Calculated properties

r2SCAN meta-GGA predicts that Ga3BAs4 [P-4m2] has a lowest Γ-point phonon frequency excluding acoustic modes (imaginary reported as negative) of 71.31 cm^-1. HSE06 hybrid DFT predicts that tetragonal MoWSi4 [P4/mmm, tetragonal] has a N(E) within ~0.4 eV of EF of 0.062 states/eV per atom. DFT (PBEsol) gives AuNi3 [Pm-3m] a ΘD (elastic) of 369.3 K. PET-OMAD-S (machine-learned potential) gives rhombohedral Al2Sc5N7 [R-3m, rhombohedral] a bulk modulus B of 219 GPa. PBEsol+DMFT predicts that tetragonal SnMnNa2S4 [I-4, tetragonal] (+2% biaxial strain in the (001) plane) has a maximum long-time d-shell magnetic moment in the paramagnetic phase of 4.773 Bohr magnetons and a maximum instantaneous local moment of a d shell of 4.797 Bohr magnetons. DFT-LDA predicts that trigonal Pb6S3Se2Te [P3m1, trigonal] (remark: doubtful: it includes the strain energy of another functional's geometry) has a formation energy from the elements of -0.36 eV per atom. r2SCAN meta-GGA predicts that orthorhombic Ga2Co3FeCr2C2 [Fmmm, orthorhombic] has a ρ of 7.620 g/cm^3, an avg. NN distance rNN of 2.046 Å, an a-axis length of 7.552 Å, a b-axis lattice constant of 7.556 Å, a c-axis lattice parameter of 7.639 Å and an average distance from Co to its 2 nearest neighbors of 1.883 Å. r2SCAN meta-GGA gives tetragonal Au2TaTi5 [P-4m2, tetragonal] an average volume per atom of 16.6 Å³ per atom.